Simulation summary

BEEF-vdW on rescaled rev-vdW-DF2 geometries gives one silicon atom incorporated substitutionally on the tantalum sublattice 0.6 Å beneath the epsilon-TaN(101̄1) surface terminated by nitrogen (remark: the same calculation in rev-vdW-DF2 missed its lab check on pure metals; reference state: metastable, as a structure with a displaced host atom lies lower) a segregation energy ΔE_seg referenced to a like site 3.7 Å beneath the surface (negative values favour this site) of -3.24 eV. DFT-r2SCAN gives an O atom (bonded to 3 In and 1 Zn; 3.32 Å from the defect) at an O vacancy (charge +2; the missing O was bonded to 3 In and 1 Ga; nearest metals In at 2.2 Å, In at 2.3 Å, In at 2.4 Å, Ga at 2.4 Å and In at 3.1 Å) in amorphous 4:1:1 indium-gallium-zinc oxide (remark: not checked against measurements; a learned potential made the glass; without the cell's charged background, about 0.2 eV higher per unit of positive charge; with the core hole its sign may differ) an initial-state O 1s core-level shift (CLS) from the mean O binding energy in the defect-free film of 0.06 eV and an initial-state ΔBE(O 1s) vs. the same atom without the defect of 0.34 eV. rev-vdW-DF2 gives the reaction Ru(tmm)(CO)3* → Ru(CH2C(CH)CH2)(CO)3* + H* on Ru(0001) precovered with 3.1 tmm per nm² (1.59 nm² cell, tmm: trimethylenemethane) (remark: this method missed its lab check on clean surfaces' barriers; it binds differently on the clean surface) a difference in gas-referenced transition-state energy between the covered and clean surfaces (covered − clean) of 3.62 eV. RPBE on r²SCAN geometries predicts that dissolved Mn in ZrN in Fm-3m (rich limits set by the pure elements or spontaneous vacancies, ignoring other compounds) (remark: the same calculation in r2SCAN missed its lab check) has an equilibrium E_a for N-vacancy-assisted diffusion from the ground-state site, Zr-rich of 3.61 eV and an equilibrium E_a for N-vacancy-assisted diffusion from the ground-state site, N-rich of 9.52 eV. r²SCAN-D4//ωB97X-D3(BJ) gives gaseous Ir(CO)⁻ (singlet, anion of: carbonyliridium) an electronic energy of the triplet state with respect to the singlet state of 0.50 eV. HSE06-D3(BJ)//r²SCAN+rVV10 with a ωB97M-V cluster correction gives the reaction BCl3 → BCl2* + Cl* (dissociative adsorption) on adsorbate-free α-quartz SiO₂(0001) slab capped by siloxane linkages (cell area 1.44 nm²) (remark: r2SCAN+rVV10 missed its lab check on barriers; may be largely strain) an energy barrier relative to the adsorbed reactants of 3.44 eV, a barrier height measured from the separated reactants of 3.02 eV, a reverse activation barrier E_a,r of 0.42 eV and an overall ΔE‡ (greatest rise from any state to any that follows it) of 3.44 eV. B2GP-PLYP-D3(BJ)//ωB97X-D3(BJ) gives the TiF₄ + C₂H₄ dissociation channel of the isolated TiF₄(C₂H₄) molecule (remark: not checked against measurements) a bond dissociation energy at 0 K of 0.16 eV. r²SCAN+rVV10 gives the reaction Sc* + 3 F* + 3 HI(g) → Sc vacancy + ScI3(g) + 3 HF(g) at a top Sc atom (originally bonded to 5 F) on ScF₃(100) at its fivefold site (1.62 nm² supercell) (remark: this method missed its lab check on which materials etch; the vacancy's form may be peculiar to r2SCAN+rVV10) a net reaction energy per atom removed of 6.03 eV. PBEsol on HSE06 geometries predicts that the O-vacancy pair (Oᵢ–V_Si) in c-Si (charge -1, spin 1/2, about C2v symmetry, nucleus: Si with 4 Si at 2.36 to 2.37 Å, 6.08 Å from the atom with the most spin, mean of 2 alike) has a net spin within the atom's Voronoi cell of 0.012 electrons. HSE06 on r²SCAN geometries predicts that an O atom (bonded to 1 In, 1 Ga and 1 Zn; 3.57 Å from the defect) at an O vacancy holding one H (charge +1; as H on metal; the missing O was bonded to 2 In and 1 Zn; nearest metals Zn at 1.9 Å, In at 2.1 Å, In at 2.3 Å, Ga at 3.2 Å and Ga at 3.3 Å) in amorphous phase of InGaZnO₄ (270 K/ps quench) (remark: such values missed their lab check; a learned potential made the glass) has a C_Q(¹⁷O) of 5.36 MHz. r²SCAN molecular dynamics gives a knocked-on magnesium atom in MgO in Fm3̄m (6-fold coordinated by O, 184 atoms in the cell, 0 K, knock-on direction ≈3° from [110] and 43° from an outward bond vector, Mg atom 3.0 Å ahead and 0.1 Å off that line) a maximum PKA displacement at a recoil energy of 11.9 eV of 1.36 angstrom, a maximum PKA displacement at a recoil energy of 17.2 eV of 1.65 angstrom, a maximum PKA displacement at a recoil energy of 20.6 eV of 1.80 angstrom, a maximum PKA displacement at a recoil energy of 24.8 eV of 1.93 angstrom, a maximum PKA displacement at a recoil energy of 29.7 eV of 2.04 angstrom and a maximum PKA displacement at a recoil energy of 32.6 eV of 2.09 angstrom. DFT-HSE06 gives interstitial Ru in monoclinic HfO2 in P21/c (net spin 0 μB at charge 0 and 1 μB at charge -1, in a metastable form at charge -1) (remark: one charge is never the lowest (negative U); such values missed their lab check) a structural relaxation energy of the q = 0 state from the atomic positions of the q = -1 state of 0.58 eV, a mean number of phonons emitted (Huang–Rhys factor) on relaxing in charge state 0 from the charge -1 geometry of 16, an effective phonon energy ħΩ in charge state 0, along the 0/-1 configuration coordinate of 24 meV and an effective phonon energy ħΩ in charge state -1, along the 0/-1 configuration coordinate of 22 meV. a collision-limit estimate on ωB97M(2)//PBE0-D3(BJ) gives the gas-phase reaction SiH3(StBu) → SiH3 + StBu (remark: not checked against measurements) a log₁₀ of the upper-bound high-pressure-limit rate coefficient in s⁻¹ at 200 °C of -20.9, a log₁₀ of the upper-bound high-pressure-limit rate coefficient in s⁻¹ at 300 °C of -14.1 and a log₁₀ of the upper-bound high-pressure-limit rate coefficient in s⁻¹ at 400 °C of -9.3. ωB97M-V//r²SCAN+rVV10 predicts that the reaction Al* + 3 F* + HI(g) → Al vacancy + AlF2I(g) + HF(g) at a top Al atom (originally bonded to 4 F and 2 O) on amorphous AlOF (1.39 nm² cell of a rebuilt version of the surface) (remark: r2SCAN+rVV10 missed its lab check on which materials etch; one site of one small amorphous model) has a net reaction energy per atom removed of 5.72 eV. r²SCAN+rVV10//rev-vdW-DF2 gives Ir(MeCp)(cod) adsorbed on Ir(111) precovered with 1.2 (MeCp) per nm² (1.61 nm² cell, cod: 1,5-cyclooctadiene) (remark: the same calculation in rev-vdW-DF2 missed its lab check on clean surfaces) an adsorption energy E_ads (negative = bound) of -1.42 eV. PBEsol on r²SCAN geometries predicts that substitutional Hf on the Ti site at the coherent (111) twin boundary with the mirror plane on the cation layer in TiN in Fm3̄m (remark: not checked against measurements) has a segregation energy at the site closest to the fault plane (negative = bound) of -0.239 eV.